Relaxed structures from a DFT study of As on O's site at the threading edge (a-type) dislocation in ZnO (P63mc)

They can include metastable forms and reference structures, such as a clean host or a free molecule. Learned potentials proposed many of the starting structures, and made any amorphous part.

The defect in the perfect supercell (AsO335Zn336, charge -1), relaxed in r2SCAN:
672
Lattice="17.7938 -19.6126 0 21.0291 19.6126 0 0 0 10.4225" pbc="T T T"
Zn 17.793 -18.034 0.047
Zn 15.925 -14.795 0.047
Zn 19.663 -14.794 0.046
Zn 19.411 1.863 0
Zn 22.645 1.864 -0.001
Zn 14.567 4.666 -0.001
Zn 17.796 4.665 0.001
Zn 21.026 4.664 0.001
Zn 24.255 4.666 -0.001
Zn 16.179 7.466 0
Zn 19.411 7.464 0.001
Zn 22.642 7.465 0
Zn 17.793 10.262 -0.001
O 22.705 -14.923 1.946
O 14.515 -12.097 1.946
O 17.794 -12.114 1.907
O 21.073 -12.096 1.946
O 1.631 -0.991 1.947
O 37.19 -0.992 1.947
O 3.256 1.858 1.907
O 35.567 1.857 1.907
O 33.912 4.688 1.947
O 17.794 -17.854 2.038
O 16.079 -14.885 2.038
O 19.508 -14.884 2.037
O 11.299 -12.126 1.965
O 24.29 -12.125 1.966
O 9.692 -9.33 1.97
O 12.919 -9.314 1.965
O 16.17 -9.326 1.956
O 19.419 -9.326 1.957
O 22.669 -9.314 1.966
O 25.897 -9.328 1.971
O 8.082 -6.534 1.971
O 11.313 -6.524 1.97
O 14.556 -6.529 1.966
O 17.794 -6.53 1.966
O 21.033 -6.528 1.967
O 24.276 -6.524 1.972
O 27.507 -6.531 1.974
O 30.737 -6.538 1.974
O 6.471 -3.738 1.966
O 9.703 -3.73 1.97
O 12.941 -3.731 1.971
O 16.177 -3.732 1.972
O 19.412 -3.732 1.973
O 22.648 -3.731 1.974
O 25.887 -3.73 1.974
O 29.119 -3.734 1.972
O 32.35 -3.741 1.968
O 4.857 -0.942 1.956
O 8.091 -0.933 1.965
O 11.326 -0.933 1.971
O 14.56 -0.934 1.974
O 17.794 -0.934 1.976
O 21.029 -0.934 1.976
O 24.264 -0.934 1.975
O 27.499 -0.933 1.973
O 30.731 -0.936 1.967
O 33.965 -0.945 1.957
O 6.483 1.871 1.957
O 9.714 1.868 1.967
O 12.946 1.866 1.974
O 16.179 1.865 1.977
O 19.411 1.865 1.978
O 22.644 1.865 1.977
O 25.877 1.866 1.974
O 29.11 1.867 1.968
O 32.34 1.869 1.957
O 8.12 4.678 1.966
O 11.341 4.671 1.973
O 14.567 4.667 1.977
O 17.796 4.665 1.978
O 21.026 4.665 1.979
O 24.256 4.666 1.977
O 27.483 4.67 1.973
O 30.704 4.676 1.966
O 9.723 7.479 1.972
O 12.95 7.47 1.976
O 16.18 7.466 1.978
O 19.411 7.464 1.978
O 22.642 7.465 1.978
O 25.872 7.468 1.975
O 29.101 7.475 1.971
O 11.332 10.277 1.974
O 14.561 10.267 1.976
O 17.794 10.263 1.977
O 21.027 10.262 1.976
O 24.26 10.264 1.975
O 27.492 10.27 1.973
O 16.173 13.059 1.974
O 19.409 13.057 1.972
O 22.645 13.058 1.972
O 25.882 13.062 1.972
O 17.785 15.846 1.967
O 21.028 15.849 1.966
O 24.271 15.848 1.966
Zn 17.794 -15.875 2.361
Zn 14.493 -15.901 2.557
Zn 21.095 -15.9 2.557
Zn 12.929 -13.066 2.585
Zn 22.66 -13.065 2.585
Zn 16.166 -13.003 2.557
Zn 19.422 -13.003 2.557
Zn 11.315 -10.264 2.595
Zn 17.794 -10.266 2.571
Zn 24.274 -10.263 2.596
Zn 27.506 -10.269 2.601
Zn 14.545 -10.244 2.591
Zn 21.043 -10.244 2.592
Zn 9.702 -7.465 2.599
Zn 12.934 -7.454 2.597
Zn 16.175 -7.467 2.59
Zn 19.413 -7.467 2.591
Zn 22.654 -7.454 2.599
Zn 25.887 -7.464 2.601
Zn 29.12 -7.469 2.602
Zn 4.861 -4.681 2.598
Zn 8.087 -4.666 2.597
Zn 11.32 -4.66 2.599
Zn 14.558 -4.666 2.598
Zn 17.794 -4.669 2.599
Zn 21.03 -4.667 2.599
Zn 24.268 -4.66 2.602
Zn 27.503 -4.665 2.602
Zn 30.735 -4.669 2.6
Zn 3.251 -1.891 2.592
Zn 6.471 -1.867 2.59
Zn 9.704 -1.863 2.598
Zn 12.941 -1.866 2.6
Zn 16.176 -1.869 2.602
Zn 19.411 -1.869 2.603
Zn 22.647 -1.867 2.603
Zn 25.884 -1.864 2.603
Zn 29.119 -1.866 2.599
Zn 32.352 -1.869 2.591
Zn 35.572 -1.893 2.592
Zn 1.672 0.892 2.557
Zn 4.856 0.934 2.571
Zn 8.09 0.936 2.59
Zn 11.325 0.933 2.599
Zn 14.56 0.931 2.603
Zn 17.794 0.93 2.605
Zn 21.028 0.931 2.606
Zn 24.263 0.932 2.604
Zn 27.499 0.934 2.6
Zn 30.733 0.934 2.591
Zn 33.967 0.933 2.572
Zn 37.151 0.891 2.557
Zn 6.5 3.736 2.592
Zn 9.722 3.733 2.599
Zn 12.949 3.732 2.604
Zn 16.179 3.731 2.606
Zn 19.411 3.731 2.607
Zn 22.643 3.731 2.606
Zn 25.873 3.732 2.604
Zn 29.101 3.733 2.599
Zn 32.324 3.735 2.592
Zn 8.1 6.543 2.596
Zn 11.33 6.537 2.602
Zn 14.562 6.534 2.606
Zn 17.794 6.532 2.607
Zn 21.027 6.532 2.607
Zn 24.26 6.533 2.605
Zn 27.493 6.536 2.602
Zn 30.724 6.541 2.596
Zn 12.942 9.337 2.604
Zn 16.176 9.334 2.605
Zn 19.41 9.333 2.606
Zn 22.645 9.333 2.605
Zn 25.879 9.336 2.603
Zn 29.113 9.34 2.6
Zn 14.555 12.135 2.603
Zn 17.791 12.133 2.603
Zn 21.028 12.132 2.602
Zn 24.265 12.134 2.602
Zn 27.501 12.137 2.601
Zn 16.167 14.93 2.599
Zn 19.409 14.93 2.597
Zn 22.648 14.931 2.596
Zn 21.029 17.731 2.585
O 17.794 -15.875 4.413
O 14.502 -15.902 4.525
O 21.086 -15.901 4.524
O 16.171 -13.01 4.525
O 19.417 -13.009 4.524
O 1.669 0.899 4.525
O 37.154 0.899 4.525
O 12.93 -13.067 4.562
O 22.659 -13.066 4.562
O 11.314 -10.265 4.572
O 14.547 -10.252 4.566
O 17.794 -10.257 4.552
O 21.042 -10.251 4.567
O 24.275 -10.263 4.573
O 27.507 -10.269 4.579
O 9.701 -7.466 4.576
O 12.934 -7.457 4.574
O 16.174 -7.462 4.568
O 19.414 -7.462 4.569
O 22.654 -7.456 4.575
O 25.888 -7.464 4.579
O 29.12 -7.47 4.58
O 4.858 -4.68 4.574
O 8.087 -4.668 4.575
O 11.32 -4.662 4.577
O 14.557 -4.664 4.576
O 17.794 -4.666 4.576
O 21.031 -4.664 4.577
O 24.268 -4.661 4.58
O 27.502 -4.666 4.58
O 30.735 -4.671 4.577
O 3.245 -1.886 4.567
O 6.474 -1.87 4.568
O 9.706 -1.864 4.575
O 12.941 -1.865 4.578
O 16.177 -1.867 4.58
O 19.412 -1.867 4.581
O 22.647 -1.866 4.581
O 25.883 -1.864 4.58
O 29.117 -1.867 4.577
O 32.348 -1.872 4.569
O 35.577 -1.888 4.568
O 4.864 0.93 4.552
O 8.094 0.935 4.568
O 11.327 0.934 4.577
O 14.561 0.933 4.581
O 17.794 0.932 4.583
O 21.028 0.932 4.583
O 24.262 0.933 4.582
O 27.496 0.934 4.578
O 30.729 0.933 4.569
O 33.959 0.928 4.553
O 6.493 3.739 4.567
O 9.72 3.735 4.575
O 12.949 3.733 4.581
O 16.18 3.732 4.583
O 19.411 3.731 4.584
O 22.643 3.732 4.584
O 25.874 3.733 4.581
O 29.103 3.734 4.576
O 32.331 3.737 4.567
O 8.1 6.544 4.573
O 11.331 6.538 4.58
O 14.562 6.534 4.583
O 17.794 6.532 4.584
O 21.027 6.532 4.584
O 24.26 6.533 4.583
O 27.492 6.537 4.579
O 30.724 6.542 4.573
O 12.944 9.337 4.582
O 16.177 9.333 4.583
O 19.41 9.331 4.583
O 22.644 9.332 4.582
O 25.878 9.335 4.581
O 29.111 9.34 4.578
O 14.556 12.134 4.581
O 17.792 12.132 4.58
O 21.028 12.13 4.58
O 24.263 12.133 4.579
O 27.499 12.137 4.578
O 16.169 14.93 4.576
O 19.41 14.929 4.574
O 22.647 14.93 4.573
O 21.029 17.732 4.562
Zn 17.794 -17.766 4.987
Zn 16.157 -14.929 4.987
Zn 19.432 -14.929 4.987
Zn 22.656 -14.939 5.192
Zn 11.319 -12.137 5.195
Zn 14.553 -12.132 5.191
Zn 17.794 -12.135 5.198
Zn 21.035 -12.131 5.192
Zn 24.269 -12.137 5.196
Zn 9.7 -9.335 5.204
Zn 12.932 -9.33 5.198
Zn 16.177 -9.339 5.189
Zn 19.41 -9.339 5.189
Zn 22.656 -9.33 5.199
Zn 25.888 -9.334 5.205
Zn 8.084 -6.534 5.205
Zn 11.317 -6.53 5.203
Zn 14.558 -6.536 5.201
Zn 17.794 -6.54 5.199
Zn 21.029 -6.537 5.202
Zn 24.271 -6.531 5.205
Zn 27.505 -6.533 5.207
Zn 30.738 -6.536 5.207
Zn 6.467 -3.732 5.201
Zn 9.701 -3.731 5.203
Zn 12.94 -3.734 5.205
Zn 16.176 -3.738 5.205
Zn 19.411 -3.738 5.206
Zn 22.648 -3.736 5.207
Zn 25.887 -3.732 5.208
Zn 29.122 -3.732 5.206
Zn 32.355 -3.734 5.203
Zn 1.62 -0.941 5.192
Zn 4.85 -0.929 5.189
Zn 8.083 -0.93 5.199
Zn 11.321 -0.933 5.205
Zn 14.558 -0.936 5.208
Zn 17.793 -0.937 5.209
Zn 21.029 -0.937 5.21
Zn 24.265 -0.935 5.209
Zn 27.503 -0.932 5.206
Zn 30.74 -0.931 5.2
Zn 33.972 -0.931 5.19
Zn 37.202 -0.942 5.192
Zn 3.238 1.868 5.198
Zn 6.467 1.87 5.189
Zn 9.705 1.868 5.202
Zn 12.941 1.865 5.207
Zn 16.176 1.864 5.211
Zn 19.411 1.863 5.212
Zn 22.646 1.864 5.211
Zn 25.882 1.866 5.208
Zn 29.119 1.868 5.203
Zn 32.356 1.869 5.19
Zn 35.585 1.868 5.199
Zn 8.099 4.674 5.199
Zn 11.33 4.67 5.206
Zn 14.562 4.667 5.211
Zn 17.795 4.665 5.212
Zn 21.027 4.665 5.212
Zn 24.26 4.667 5.211
Zn 27.493 4.669 5.207
Zn 30.725 4.673 5.199
Zn 33.962 4.673 5.192
Zn 9.712 7.475 5.205
Zn 12.945 7.47 5.21
Zn 16.178 7.468 5.212
Zn 19.411 7.466 5.212
Zn 22.644 7.467 5.211
Zn 25.878 7.469 5.209
Zn 29.112 7.473 5.205
Zn 11.328 10.276 5.208
Zn 14.56 10.27 5.21
Zn 17.794 10.268 5.21
Zn 21.028 10.267 5.21
Zn 24.262 10.269 5.209
Zn 27.496 10.272 5.207
Zn 16.176 13.069 5.207
Zn 19.411 13.069 5.206
Zn 22.645 13.069 5.206
Zn 25.881 13.07 5.205
Zn 17.792 15.867 5.199
Zn 21.028 15.873 5.196
Zn 24.265 15.868 5.199
O 17.794 -17.821 6.954
O 16.109 -14.901 6.954
O 19.48 -14.901 6.953
O 22.666 -14.933 7.163
O 17.794 -12.152 7.173
O 11.306 -12.13 7.172
O 14.543 -12.126 7.163
O 21.046 -12.126 7.163
O 24.282 -12.129 7.173
O 9.696 -9.331 7.181
O 12.93 -9.325 7.173
O 16.179 -9.335 7.167
O 19.409 -9.335 7.167
O 22.659 -9.325 7.174
O 25.893 -9.33 7.182
O 8.083 -6.533 7.182
O 11.317 -6.528 7.18
O 14.559 -6.533 7.178
O 17.794 -6.534 7.177
O 21.029 -6.533 7.18
O 24.272 -6.528 7.182
O 27.506 -6.532 7.185
O 30.737 -6.536 7.185
O 6.469 -3.733 7.178
O 9.703 -3.731 7.181
O 12.941 -3.733 7.182
O 16.177 -3.734 7.183
O 19.412 -3.734 7.184
O 22.647 -3.733 7.185
O 25.886 -3.731 7.185
O 29.119 -3.733 7.183
O 32.352 -3.736 7.18
O 1.62 -0.952 7.163
O 37.202 -0.953 7.164
O 4.854 -0.929 7.167
O 8.088 -0.932 7.176
O 11.325 -0.933 7.182
O 14.56 -0.935 7.185
O 17.794 -0.935 7.187
O 21.029 -0.935 7.187
O 24.264 -0.934 7.187
O 27.5 -0.933 7.184
O 30.735 -0.934 7.178
O 33.968 -0.931 7.168
O 3.223 1.877 7.173
O 6.47 1.867 7.167
O 9.708 1.867 7.179
O 12.944 1.866 7.185
O 16.178 1.865 7.188
O 19.411 1.864 7.189
O 22.645 1.865 7.189
O 25.88 1.865 7.186
O 29.116 1.866 7.18
O 32.353 1.865 7.168
O 35.6 1.876 7.173
O 8.105 4.675 7.174
O 11.335 4.67 7.183
O 14.565 4.667 7.188
O 17.795 4.665 7.189
O 21.027 4.665 7.189
O 24.258 4.666 7.188
O 27.489 4.669 7.183
O 30.719 4.673 7.175
O 33.951 4.678 7.164
O 9.718 7.477 7.182
O 12.948 7.47 7.187
O 16.179 7.466 7.189
O 19.411 7.465 7.189
O 22.643 7.466 7.188
O 25.875 7.468 7.186
O 29.106 7.473 7.182
O 11.33 10.277 7.185
O 14.561 10.268 7.187
O 17.793 10.265 7.187
O 21.027 10.264 7.187
O 24.261 10.266 7.186
O 27.494 10.271 7.184
O 16.174 13.065 7.183
O 19.409 13.062 7.183
O 22.646 13.063 7.183
O 25.881 13.067 7.182
O 17.789 15.861 7.175
O 21.028 15.858 7.173
O 24.267 15.862 7.174
Zn 17.795 -15.875 7.408
Zn 14.596 -15.844 7.774
Zn 20.993 -15.844 7.774
Zn 12.937 -13.071 7.789
Zn 16.168 -13.119 7.774
Zn 19.42 -13.119 7.774
Zn 22.652 -13.07 7.789
Zn 11.32 -10.267 7.803
Zn 14.557 -10.268 7.79
Zn 17.794 -10.291 7.796
Zn 21.031 -10.268 7.79
Zn 24.268 -10.267 7.803
Zn 27.504 -10.27 7.81
Zn 9.703 -7.466 7.808
Zn 12.938 -7.464 7.804
Zn 16.177 -7.477 7.803
Zn 19.41 -7.477 7.803
Zn 22.65 -7.464 7.806
Zn 25.886 -7.465 7.81
Zn 29.12 -7.469 7.813
Zn 4.855 -4.673 7.805
Zn 8.085 -4.664 7.808
Zn 11.32 -4.663 7.809
Zn 14.559 -4.67 7.809
Zn 17.794 -4.673 7.809
Zn 21.029 -4.671 7.811
Zn 24.267 -4.664 7.812
Zn 27.503 -4.665 7.812
Zn 30.738 -4.666 7.811
Zn 3.236 -1.869 7.79
Zn 6.463 -1.86 7.803
Zn 9.701 -1.862 7.807
Zn 12.939 -1.867 7.811
Zn 16.176 -1.87 7.813
Zn 19.411 -1.871 7.814
Zn 22.647 -1.868 7.814
Zn 25.885 -1.865 7.813
Zn 29.122 -1.864 7.809
Zn 32.359 -1.862 7.804
Zn 35.587 -1.87 7.791
Zn 4.835 0.946 7.796
Zn 8.08 0.938 7.803
Zn 11.321 0.934 7.81
Zn 14.558 0.931 7.814
Zn 17.794 0.93 7.816
Zn 21.029 0.93 7.816
Zn 24.265 0.932 7.815
Zn 27.503 0.935 7.811
Zn 30.743 0.937 7.804
Zn 33.988 0.945 7.797
Zn 1.573 0.952 7.774
Zn 37.25 0.951 7.774
Zn 6.473 3.738 7.79
Zn 9.711 3.735 7.806
Zn 12.945 3.732 7.813
Zn 16.178 3.731 7.816
Zn 19.411 3.731 7.817
Zn 22.644 3.731 7.817
Zn 25.878 3.733 7.813
Zn 29.112 3.735 7.806
Zn 32.351 3.736 7.79
Zn 8.094 6.539 7.804
Zn 11.327 6.536 7.812
Zn 14.561 6.534 7.816
Zn 17.794 6.532 7.817
Zn 21.028 6.532 7.817
Zn 24.262 6.534 7.815
Zn 27.496 6.535 7.811
Zn 30.731 6.538 7.803
Zn 12.942 9.337 7.814
Zn 16.176 9.335 7.815
Zn 19.411 9.334 7.816
Zn 22.645 9.335 7.815
Zn 25.88 9.336 7.813
Zn 29.115 9.34 7.809
Zn 14.557 12.138 7.813
Zn 17.792 12.136 7.812
Zn 21.028 12.136 7.811
Zn 24.265 12.137 7.811
Zn 27.5 12.14 7.81
Zn 16.173 14.938 7.806
Zn 19.409 14.938 7.804
Zn 22.648 14.938 7.804
Zn 21.029 17.74 7.789
O 14.398 -15.855 9.746
As 17.794 -15.875 9.711
O 21.19 -15.854 9.746
O 16.078 -12.943 9.746
O 19.51 -12.942 9.746
O 1.68 0.786 9.746
O 37.142 0.785 9.746
O 12.887 -13.042 9.769
O 22.702 -13.041 9.769
O 11.302 -10.25 9.781
O 17.794 -10.258 9.771
O 27.513 -10.265 9.788
O 14.525 -10.195 9.764
O 21.064 -10.195 9.765
O 24.288 -10.248 9.782
O 9.698 -7.46 9.786
O 16.176 -7.458 9.78
O 19.413 -7.457 9.781
O 25.893 -7.457 9.788
O 29.121 -7.469 9.79
O 12.927 -7.435 9.78
O 22.663 -7.435 9.782
O 4.871 -4.697 9.781
O 8.089 -4.667 9.786
O 11.319 -4.654 9.786
O 14.558 -4.661 9.787
O 17.794 -4.662 9.787
O 21.03 -4.661 9.788
O 24.271 -4.653 9.789
O 27.503 -4.663 9.79
O 30.732 -4.672 9.788
O 3.282 -1.933 9.765
O 6.477 -1.87 9.78
O 9.708 -1.862 9.785
O 12.943 -1.864 9.789
O 16.177 -1.866 9.791
O 19.412 -1.866 9.792
O 22.647 -1.864 9.792
O 25.882 -1.862 9.79
O 29.114 -1.867 9.787
O 32.344 -1.873 9.782
O 35.54 -1.935 9.765
O 4.862 0.931 9.771
O 8.097 0.933 9.78
O 11.33 0.933 9.788
O 14.562 0.932 9.792
O 17.795 0.932 9.794
O 21.028 0.932 9.794
O 24.261 0.933 9.793
O 27.494 0.933 9.789
O 30.726 0.93 9.782
O 33.961 0.929 9.771
O 6.553 3.73 9.765
O 9.743 3.732 9.782
O 12.958 3.731 9.79
O 16.182 3.731 9.794
O 19.411 3.73 9.795
O 22.64 3.73 9.794
O 25.865 3.731 9.79
O 29.081 3.731 9.783
O 32.271 3.728 9.765
O 8.12 6.547 9.782
O 11.339 6.537 9.789
O 14.565 6.533 9.793
O 17.795 6.53 9.795
O 21.026 6.53 9.795
O 24.256 6.532 9.793
O 27.484 6.536 9.789
O 30.706 6.544 9.782
O 12.945 9.335 9.791
O 16.176 9.33 9.793
O 19.41 9.328 9.793
O 22.644 9.329 9.792
O 25.877 9.333 9.79
O 29.107 9.341 9.787
O 14.552 12.128 9.79
O 17.788 12.124 9.79
O 21.027 12.123 9.789
O 24.266 12.126 9.789
O 27.503 12.132 9.787
O 16.155 14.912 9.783
O 19.402 14.911 9.783
O 22.653 14.912 9.782
O 21.028 17.682 9.769
Zn 17.794 -12.177 10.34
Zn 3.201 1.89 10.34
Zn 35.621 1.889 10.34
Zn 22.76 -14.912 10.392
Zn 11.284 -12.117 10.411
Zn 14.478 -12.055 10.392
Zn 21.11 -12.054 10.392
Zn 24.305 -12.116 10.411
Zn 9.688 -9.326 10.414
Zn 12.91 -9.3 10.41
Zn 16.179 -9.339 10.398
Zn 19.409 -9.339 10.398
Zn 22.678 -9.3 10.411
Zn 25.901 -9.324 10.416
Zn 8.08 -6.531 10.415
Zn 11.31 -6.519 10.415
Zn 14.559 -6.534 10.409
Zn 17.794 -6.536 10.409
Zn 21.029 -6.534 10.411
Zn 24.279 -6.519 10.417
Zn 27.509 -6.529 10.419
Zn 30.739 -6.535 10.418
Zn 6.468 -3.732 10.41
Zn 9.7 -3.727 10.414
Zn 12.94 -3.733 10.415
Zn 16.176 -3.736 10.416
Zn 19.411 -3.736 10.417
Zn 22.648 -3.734 10.418
Zn 25.889 -3.728 10.419
Zn 29.122 -3.731 10.417
Zn 32.353 -3.735 10.411
Zn 1.649 -1.044 10.393
Zn 37.173 -1.045 10.393
Zn 4.85 -0.927 10.398
Zn 8.085 -0.93 10.409
Zn 11.323 -0.933 10.415
Zn 14.559 -0.936 10.418
Zn 17.794 -0.937 10.42
Zn 21.029 -0.936 10.421
Zn 24.265 -0.934 10.42
Zn 27.503 -0.932 10.417
Zn 30.737 -0.932 10.41
Zn 33.972 -0.929 10.399
Zn 6.466 1.87 10.398
Zn 9.707 1.867 10.411
Zn 12.943 1.865 10.418
Zn 16.177 1.864 10.421
Zn 25.88 1.865 10.419
Zn 29.117 1.867 10.411
Zn 32.357 1.868 10.399
Zn 8.136 4.679 10.412
Zn 11.344 4.671 10.418
Zn 27.479 4.67 10.418
Zn 30.689 4.677 10.412
Zn 33.857 4.699 10.393
Zn 9.726 7.48 10.417
Zn 12.95 7.47 10.421
Zn 25.872 7.468 10.42
Zn 29.098 7.476 10.416
Zn 11.333 10.278 10.419
Zn 14.56 10.266 10.421
Zn 21.027 10.261 10.421
Zn 24.261 10.264 10.42
Zn 27.493 10.27 10.418
Zn 16.171 13.056 10.419
Zn 19.408 13.053 10.418
Zn 22.647 13.054 10.417
Zn 25.884 13.058 10.417
Zn 17.778 15.832 10.412
Zn 21.028 15.832 10.412
Zn 24.278 15.834 10.411
